Computed values

MACE-MPA-0 (machine-learned potential) run on cubic Fe3Mn (Pm-3m, No. 221), +1.5% biaxial strain in the (001) plane (remark: without LO-TO splitting) finished: highest-frequency Γ mode without LO–TO splitting = 164 1/cm
PBEsol run on Mg2TiHfO6 (R3) (remark: without LO-TO splitting) finished: highest-frequency Γ mode without LO–TO splitting = 685 1/cm
r2SCAN run on diamond (carbon) (remark: without LO-TO splitting) finished: highest-frequency Γ mode without LO–TO splitting = 1323 1/cm [experiment: highest zone-centre phonon 1332 cm⁻¹ (diamond, single crystal, T2g, Raman)]
PBE run on trigonal Al3O6Sc (P-3m1, No. 164), at 8 GPa (remark: without LO-TO splitting) finished: highest-frequency Γ mode without LO–TO splitting = 775 1/cm
MACE-MPA-0 (machine-learned potential) run on tetragonal barium iron tantalate (P4/mmm, No. 123) (remark: not the ground state; without LO-TO splitting) finished: highest-frequency Γ mode without LO–TO splitting = 652 1/cm
CHGNet 0.3.0 (machine-learned potential) run on tetragonal ordered W0.5Mo0.5O3 (P4cc, No. 103) (remark: doubtful; without LO-TO splitting) finished: highest-frequency Γ mode without LO–TO splitting = 1001 1/cm
MACE-MPA-0+D3(BJ) (machine-learned potential) run on rhombohedral AlGaO6Sc2 (R3, No. 146) (remark: without LO-TO splitting) finished: highest-frequency Γ mode without LO–TO splitting = 671 1/cm
SevenNet-l3i5 (machine-learned potential) run on tetragonal Ca2NbO6Sn (P4/mmm, No. 123) (remark: without LO-TO splitting) finished: highest-frequency Γ mode without LO–TO splitting = 678 1/cm